Calculated properties

We ran r2SCAN molecular dynamics on the recoil ejection of Si from the surface of Si(111), with one CH3 on each top Si atom (kick along the outward normal to the Si atom, which has 4 Si-Si bonds to the surface and lies 3.09 Å below the highest atom, 1.15 nm² cell at 0 K, one trajectory after a recoil of 16.5 eV) and found that its potential energy change at 5.14 fs is 1.39 eV, its potential energy change at 10.62 fs is 3.55 eV, its potential energy change at 15.57 fs is 5.35 eV, its potential energy change at 22.27 fs is 7.77 eV, its potential energy change at 30.32 fs is 8.77 eV and its potential energy change at 37.8 fs is 9.49 eV.